Computed values

The removal of one surface atom as Al(g) on Al(110) + 1.1 S/nm² (adsorbed on the bare surface) (cell area 0.90 nm²) was studied in r2SCAN+rVV10 (remark: not checked against measurements; an upper bound), where its E<sub>removal</sub> (easiest site found, any ligands from the surface) equals 4.17 eV. The removal of one surface atom as H2O(g) on hydroxylated α-cristobalite SiO<sub>2</sub>(101) (4.9 single silanols/nm²) after adsorption of 0.6 HCl/nm² (cell area 1.63 nm²) was studied in r2SCAN+rVV10 (remark: not checked against measurements; an upper bound), where its E<sub>removal</sub> (easiest site found, any ligands from the surface) equals 0.66 eV. The removal of one surface atom as InCl3(g) on InGaZnO<sub>4</sub> (amorphous, initially bare) after 2-for-1 substitution of Cl for O at 3.4 O sites per square nanometer (cell area 1.16 nm²) was studied in RPBE//r2SCAN+rVV10 (remark: not checked against measurements; a rebuilt layer, which a real surface needn't reach; an upper bound; one patch of a glass that a learned potential made), where its E<sub>removal</sub> (easiest site found, any ligands from the surface) equals 1.88 eV. The removal of one surface atom as NH3(g) on AlN(10-10), with one OH on each top Al and one H on each top N, after adsorbing 6.5 HCl per nm² (cell area 0.93 nm²) was studied in r2SCAN+rVV10 (remark: not checked against measurements; a rebuilt layer, which a real surface needn't reach; an upper bound; the starting surface has a lower form), where its E<sub>removal</sub> (easiest site found, any ligands from the surface) equals 1.70 eV. The removal of one surface atom as InCl3(g) on InP(110) + 2.7 Cl/nm² (adsorbed on the bare surface) (cell area 1.47 nm²) was studied in HSE06//r2SCAN+rVV10 (remark: not checked against measurements; a rebuilt layer, which a real surface needn't reach; an upper bound), where its E<sub>removal</sub> (easiest site found, any ligands from the surface) equals 3.80 eV. Within RPBE//r2SCAN+rVV10, the removal of one surface atom as ZnF2(g) on hydroxylated wurtzite ZnO(0001) (5.6 bridging OH/nm²) following adsorption of 7.4 HF/nm² (cell area 1.08 nm²) (remark: not checked against measurements; a rebuilt layer, which a real surface needn't reach; an upper bound; the polar slab has an unscreened field) is found to have an E<sub>removal</sub> (easiest site found, any ligands from the surface) of 1.83 eV. The removal of one surface atom as YCl3(g) on hydroxylated bixbyite Y2O3(111), with 3.1 bridging OH per nm², after replacing 3.1 OH per nm² by Cl (1.94 nm² cell) was studied in rev-vdW-DF2//r2SCAN+rVV10 (remark: not checked against measurements; an upper bound), where its E<sub>removal</sub> (easiest site found, any ligands from the surface) equals 8.08 eV. The removal of one surface atom as SiCl2(g) on Si(111), with one Cl on each top Si atom, after adsorbing 10.4 Cl per nm² (1.15 nm² cell) was studied in r2SCAN+rVV10 (remark: not checked against measurements; a rebuilt layer, which a real surface needn't reach; an upper bound), where its E<sub>removal</sub> (easiest site found, any ligands from the surface) equals 3.56 eV. Within RPBE//r2SCAN+rVV10, the removal of one surface atom as SiF(g) on Si<sub>0.5</sub>Ge<sub>0.5</sub>(100)-(2×1) with one H per dimer atom, after substituting F for 1.6 H per nm² (cell area 1.23 nm²) (remark: not checked against measurements; an upper bound; one random arrangement of the alloy) is found to have an E<sub>removal</sub> (easiest site found, any ligands from the surface) of 4.53 eV. Within HSE06//r2SCAN+rVV10, the removal of one surface atom as GeBr(g) on Br-covered Ge(100) at 3.1 Br atoms/nm², starting from the clean p(2×2) buckled-dimer surface (cell area 1.28 nm²) (remark: not checked against measurements; an upper bound) is found to have an E<sub>removal</sub> (easiest site found, any ligands from the surface) of 4.28 eV. Within rev-vdW-DF2//r2SCAN+rVV10, the removal of one surface atom as WO2(g) on W(110) + 7.1 O/nm² (adsorbed on the bare surface) (cell area 0.85 nm²) (remark: not checked against measurements; an upper bound) is found to have an E<sub>removal</sub> (easiest site found, any ligands from the surface) of 9.99 eV. Within HSE06//r2SCAN+rVV10, the removal of one surface atom as SO2(g) on O-doped monolayer MoS<sub>2</sub>, O substituting for S at 2.9 nm⁻² (cell area 1.40 nm²) (remark: not checked against measurements; an upper bound) is found to have an E<sub>removal</sub> (easiest site found, any ligands from the surface) of 8.09 eV. Within rev-vdW-DF2//r2SCAN+rVV10, the removal of one surface atom as HfF4(g) on initially bare monoclinic HfO2(-111), after replacing 10.7 O per nm² by 2 F each (1.31 nm² cell) (remark: not checked against measurements; a rebuilt layer, which a real surface needn't reach; an upper bound) is found to have an E<sub>removal</sub> (easiest site found, any ligands from the surface) of 2.77 eV. Within r2SCAN+rVV10, the removal of one surface atom as NH3(g) on initially clean β-Si<sub>3</sub>N<sub>4</sub>(10-10) surface after adsorption of 4.5 HCl molecules per nm² (cell area 1.32 nm²) (remark: not checked against measurements; a rebuilt layer, which a real surface needn't reach; an upper bound) is found to have an E<sub>removal</sub> (easiest site found, any ligands from the surface) of 6.90 eV. The removal of one surface atom as Cu(g) on Cu(100) + 7.9 I/nm² (adsorbed on the bare surface) (cell area 1.01 nm²) was studied in RPBE//r2SCAN+rVV10 (remark: not checked against measurements; a rebuilt layer, which a real surface needn't reach; an upper bound), where its E<sub>removal</sub> (easiest site found, any ligands from the surface) equals 2.91 eV. The removal of one surface atom as Si(g) on 4H-SiC(0001), with one H on each top Si atom, after adsorbing 6.1 O per nm² (cell area 0.98 nm²) was studied in rev-vdW-DF2//r2SCAN+rVV10 (remark: not checked against measurements; a rebuilt layer, which a real surface needn't reach; an upper bound; on the hexagonally stacked one of this polytype's two terraces; this coverage is unstable against its neighbours, or a lower structure was missed), where its E<sub>removal</sub> (easiest site found, any ligands from the surface) equals 10.98 eV. The removal of one surface atom as Mo(g) on initially bare Mo(110), after adsorbing 3.6 Br per nm² (0.84 nm² cell) was studied in rev-vdW-DF2//r2SCAN+rVV10 (remark: not checked against measurements; an upper bound), where its E<sub>removal</sub> (easiest site found, any ligands from the surface) equals 7.94 eV. The removal of one surface atom as PtH(g) on Pt(111) + 1.2 H/nm² (adsorbed on the bare surface) (cell area 0.80 nm²) was studied in r2SCAN+rVV10 (remark: not checked against measurements; an upper bound; r2SCAN+rVV10's magnetism here may be an artefact), where its E<sub>removal</sub> (easiest site found, any ligands from the surface) equals 6.64 eV. The removal of one surface atom as InF3(g) on hydroxylated bixbyite In<sub>2</sub>O<sub>3</sub>(111) [3.4 bridging OH nm⁻², 3.4 OH nm⁻² → F] (cell area 1.78 nm²) was studied in RPBE//r2SCAN+rVV10 (remark: not checked against measurements; an upper bound), where its E<sub>removal</sub> (easiest site found, any ligands from the surface) equals 5.03 eV. The removal of one surface atom as AlBr3(g) on Br-substituted hydroxylated α-Al<sub>2</sub>O<sub>3</sub>(0001), initially 15.3 bridging OH per nm², with 10.2 per nm² of them replaced by Br (cell area 1.37 nm²) was studied in rev-vdW-DF2//r2SCAN+rVV10 (remark: not checked against measurements; a rebuilt layer, which a real surface needn't reach; an upper bound), where its E<sub>removal</sub> (easiest site found, any ligands from the surface) equals 1.01 eV. Within HSE06//r2SCAN+rVV10, the removal of one surface atom as GaF3(g) on rearranged form of bare β-Ga2O3(010), after replacing 5.1 O per nm² by 2 F each (1.37 nm² cell) (remark: not checked against measurements; a rebuilt layer, which a real surface needn't reach; an upper bound) is found to have an E<sub>removal</sub> (easiest site found, any ligands from the surface) of 3.69 eV. The removal of one surface atom as RuF(g) on (2×2) phase of oxygen on Ru(0001) (0.25 monolayer, threefold hcp sites) after fluorine adsorption to a coverage of 7.9 atoms nm⁻² (cell area 1.01 nm²) was studied in RPBE//r2SCAN+rVV10 (remark: not checked against measurements; an upper bound), where its E<sub>removal</sub> (easiest site found, any ligands from the surface) equals 5.52 eV. Within rev-vdW-DF2//r2SCAN+rVV10, the removal of one surface atom as GaCl3(g) on GaN(0001) with 75% of the surface Ga atoms terminated by OH and 25% by H<sub>2</sub>O, after adsorption of 3.8 HCl/nm² (cell area 1.05 nm²) (remark: not checked against measurements; a rebuilt layer, which a real surface needn't reach; an upper bound; the polar slab has an unscreened field; the starting surface has a lower form) is found to have an E<sub>removal</sub> (easiest site found, any ligands from the surface) of 3.69 eV. Within r2SCAN+rVV10, the removal of one surface atom as Ni(g) on NiAl(110) + 8.7 Br/nm² (adsorbed on the bare surface) (cell area 0.92 nm²) (remark: not checked against measurements; an upper bound) is found to have an E<sub>removal</sub> (easiest site found, any ligands from the surface) of 5.36 eV. Within HSE06//r2SCAN+rVV10, the removal of one surface atom as SnF4(g) on hydroxylated rutile SnO2(110), with 4.7 terminal OH and 4.7 bridging OH per nm², after adsorbing 6.2 HF per nm² (1.29 nm² cell) (remark: not checked against measurements; an upper bound; sensitive to the slab's thickness) is found to have an E<sub>removal</sub> (easiest site found, any ligands from the surface) of 4.98 eV. Within RPBE//r2SCAN+rVV10, the removal of one surface atom as GaF3(g) on initially bare GaAs(110), after adsorbing 4.4 HF per nm² (1.35 nm² cell) (remark: not checked against measurements; an upper bound) is found to have an E<sub>removal</sub> (easiest site found, any ligands from the surface) of 2.43 eV.